Calculated properties

A Si atom (in Cl2H3N2Si; bonded to N and 2 Cl, and to N of the surface) of the adsorbed product of the step N-SiCl3* + N2H4 → N-SiCl2(NHNH2)* + HCl (earlier: SiCl4 binds at N-H and loses Cl as HCl) on β-Si3N4(0001) slab terminated by 6.0 NH2 and 6.0 NH per square nanometer of surface (surface coverage 0.67 nm⁻²) was studied in r2SCAN ΔSCF on r2SCAN+rVV10 geometries (remark: its lab check passed, but had no case like this; the product may have lower forms), where its Si 2p3/2 binding energy (referenced to the vacuum level of the adsorbate-free surface, calibrated to one measured line) equals 106.72 eV, its Si 2p3/2 CLS relative to the substrate component equals 2.05 eV, its initial-state term of ΔE_B(Si 2p3/2) relative to the substrate line equals 1.68 eV and its Si 2p3/2 final-state shift vs. the substrate line equals 0.37 eV.

Within DFT-HSE06, the nitrogen–tantalum complex (N_O–Ta_Hf) in m-HfO2 (O site with Hf coordination number 3 and average bond distance 2.08 Å, supercell moment 1 μB for charge +3, 0 μB for charge +2, metastable atomic arrangement for charge +3) (remark: one charge is never the lowest (negative U); the pair isn't bound at some charges) is found to have an E(2+/3+) - E_VBM of 1.31 eV and an E_CBM - E(2+/3+) of 4.41 eV.

Al(iPr-amd)(CH3)2* → Al(CH3)2* + iPr-amd* on the Al-terminated NiAl(100) surface (iPr-amd: N,N'-diisopropylacetamidinate) was studied in RPBE//rev-vdW-DF2 (remark: the reactant is unbound in this method, so this means little), where its activation energy from the adsorbed reactant equals 0.48 eV.

an O vacancy near the interface of Al2SiO5 on GaN(0001) (3.0 Å into the amorphous Al2SiO5 from interface 1, the Ga face, (0001), of GaN against Al2SiO5, at a site bonded to 1 Al + 1 Si) was studied in DFT-HSE06 (remark: one site in one model; includes a wider rearrangement of the stack; not converged with the cell's size; a lower structure may be missing; this method missed its lab check; includes rebonding), where its mass-weighted displacement ΔQ between charge states +2 and 0 equals 19.5 amu^½ Å.

the gas-phase reaction cyclo[C(CO)CHCHCHCH] → cyclo[CCHCHCHCH] + CO was studied in a collision-limit estimate on ωB97M-V//PBE0-D3(BJ) with Lindemann falloff (remark: not checked against measurements; the products need a change of spin), where its log10 of an upper bound on the rate constant in s⁻¹ at 300 °C, in 100 Pa of N2 equals -8.6.

Within r2SCAN+rVV10, the etch step (*Ge)2GeF2 + HF(g) + HF(g) → (*Ge)GeF3 + *GeH + HF(g) (HF breaking the Ge-Ge back bond, with a second HF as the proton's relay; once the site has reacted with 1 HF) on Ge(100)-(2×1), with one H on each dimer atom (1.28 nm² cell) (remark: its k-points omit Γ, so the gap may be too wide) is found to have a calculated energy gap E_g of the thin slab with its surface states prior to the reaction of 1.47 eV, a calculated thin-slab energy gap at the reaction saddle point, taking surface states into account of 1.32 eV and a calculated electronic gap of the thin product slab (surface states included, no gas-phase products present) of 1.48 eV.

Within DFT-r2SCAN, an In atom (bonded to 5 O; 3.49 Å from the defect) at interstitial H (charge -1; as H on metal; nearest metals Ga at 1.6 Å, In at 2.3 Å, In at 3.0 Å, Ga at 3.4 Å and In at 3.5 Å) in amorphous indium-gallium oxide (3:1 In:Ga) (remark: such values missed their lab check, which had only other elements; a learned potential made the glass; usually not the lowest form at this charge; includes a lasting rearrangement of the glass) is found to have a ¹¹⁵In quadrupolar coupling constant C_Q of -251 MHz and a quadrupolar asymmetry of 0.56.

Within harmonic transition-state theory on RPBE//rev-vdW-DF2, the reaction Ti(CH3CH(CH3)O)3(CH3C(CH3)O)* → Ti(CH3CH(CH3)O)3* + CH3C(CH3)O* on Si/Ti-terminated C54-TiSi2(131) (axes a < b < c) is found to have a log10(k_f/s⁻¹) at 200 °C of 8.7, a log10(k_f/s⁻¹) at 300 °C of 9.5, a log10(k_f/s⁻¹) at 400 °C of 10.1 and a log10 k_b (s⁻¹ per site, unit coverages) at 300 °C of -8.7.